First-principles data

Within PET-OMat-S (machine-learned potential), MgO in P63/mmc (remark: doubtful: it relaxed to a cell whose proportions differ from the given one's by over 8%) is found to have an energy relative to the wurtzite structure of 397.2 meV/atom. cubic boron nitride was studied in PET-OMAD-S (machine-learned potential), where its energy relative to the wurtzite structure equals -20.68 meV/atom. Within DFT (LDA), indium nitride in P6_3/mmc, No. 194 is found to have an energy relative to the wurtzite structure of 349.0 meV/atom. Within PBE+D3(BJ), cadmium sulfide in P-6m2, No. 187 is found to have an energy relative to the wurtzite structure of 268.8 meV/atom. gallium nitride in P-6m2, No. 187 was studied in GFN1-xTB (tight binding), where its energy relative to the wurtzite structure equals 589.6 meV/atom. CuCl in Fm-3m was studied in DFT-PBEsol, where its energy relative to the wurtzite structure equals 151.8 meV/atom. Within DFT (r2SCAN), zinc oxide in P4_2/mnm, No. 136 (remark: doubtful: it includes the strain energy of another functional's geometry) is found to have an energy relative to the wurtzite structure of 32.52 meV/atom. NiAs-type aluminum phosphide in P6_3/mmc, No. 194 was studied in DFT (LDA) (remark: doubtful: it includes the strain energy of another functional's geometry), where its energy relative to the wurtzite structure equals 174.8 meV/atom. Within GFN1-xTB (tight binding), SiC in P63/mmc is found to have an energy relative to the wurtzite structure of 827.2 meV/atom. aluminum nitride in P-6m2, No. 187 was studied in PET-OMat-S (machine-learned potential), where its energy relative to the wurtzite structure equals 781.4 meV/atom. Within DFT-PBE, B8 magnesium telluride is found to have an energy relative to the wurtzite structure of 48.51 meV/atom. Within PET-MAD-S 1.6 (machine-learned potential), gallium phosphide in P6_3/mmc, No. 194 is found to have an energy relative to the wurtzite structure of 527.6 meV/atom. Within DFT (r2SCAN), BeO in F-43m (remark: doubtful: it includes the strain energy of another functional's geometry) is found to have an energy relative to the wurtzite structure of 7.84 meV/atom. Within DFT-PBE, gallium arsenide in P6_3/mmc, No. 194 (remark: doubtful: it includes the strain energy of another functional's geometry) is found to have an energy relative to the wurtzite structure of 342.5 meV/atom. ZnTe in F-43m was studied in SevenNet-l3i5 (machine-learned potential), where its energy relative to the wurtzite structure equals -10.61 meV/atom. Within DFT (r2SCAN), 15R-ZnS in R3m is found to have an energy relative to the wurtzite structure of -1.67 meV/atom. Within DFT (r2SCAN), niobium nitride in Fm-3m, No. 225 (remark: doubtful) is found to have an energy relative to the wurtzite structure of -200.7 meV/atom. Within r2SCAN+D3(BJ), rock-salt cadmium selenide (starting from the Pmmn structure) is found to have an energy relative to the wurtzite structure of 68.33 meV/atom. zinc-blende silver iodide (initial structure: I-4m2) was studied in PET-OMat-S (machine-learned potential), where its energy relative to the wurtzite structure equals 0.54 meV/atom. Within SevenNet-l3i5 (machine-learned potential), ordered Si0.5Ge0.5 in Pm, No. 6 is found to have an energy relative to the wurtzite structure of -37.25 meV/atom. rock-salt mercury telluride was studied in DFT-PBEsol (remark: doubtful), where its energy relative to the wurtzite structure equals 50.36 meV/atom. Within DFT (LDA), zinc-blende InSb in F-43m (remark: doubtful: it includes the strain energy of another functional's geometry) is found to have an energy relative to the wurtzite structure of -12.54 meV/atom. Within DFT-PBE, zinc-blende beryllium selenide is found to have an energy relative to the wurtzite structure of -6.05 meV/atom. Within PET-OMat-S (machine-learned potential), CdTe in P63/mmc (remark: doubtful: it includes the strain energy of another functional's geometry) is found to have an energy relative to the wurtzite structure of 215.8 meV/atom.